Calculated properties

With r2SCAN, we obtain for RhPd2Ag (R-3m, No. 166) an average Bader volume of Rh of 14.8 Å3, an average Bader volume of Pd of 15.4 Å3 and an average Bader volume of Ag of 15.4 Å3.

With r2SCAN, we obtain for SrMg9Cu3 (C2/m, No. 12) an average Bader volume of Sr of 21.4 Å3, an average Bader volume of Mg of 12.1 Å3 and an average Bader volume of Cu of 46.1 Å3.

Calculations on Mg2FeB6 (Pbam, No. 55) with r2SCAN yield an average Bader volume of Mg of 4.8 Å3, an average Bader volume of Fe of 10.0 Å3 and an average Bader volume of B of 9.9 Å3.

With r2SCAN, we obtain for V5MoRh2 (Amm2) an average Bader volume of V of 10.8 Å3, an average Bader volume of Mo of 17.3 Å3 and an average Bader volume of Rh of 18.7 Å3.

With r2SCAN, we obtain for TaNi2Pt (Cmcm, No. 63) an average Bader volume of Ta of 12.1 Å3, an average Bader volume of Ni of 11.3 Å3 and an average Bader volume of Pt of 18.2 Å3.

With r2SCAN, we obtain for Sc6Ru5Pt (Cmmm, No. 65) an average Bader volume of Sc of 9.9 Å3, an average Bader volume of Ru of 22.5 Å3 and an average Bader volume of Pt of 24.9 Å3.

With r2SCAN+rVV10, we obtain for C19H18O (Cc) an average Bader volume of C of 10.6 Å3, an average Bader volume of H of 6.7 Å3 and an average Bader volume of O of 18.9 Å3.

Calculations on MnAu3Zn (P2_1/m, No. 11) with r2SCAN yield an average Bader volume of Mn of 10.9 Å3, an average Bader volume of Au of 19.7 Å3 and an average Bader volume of Zn of 11.7 Å3.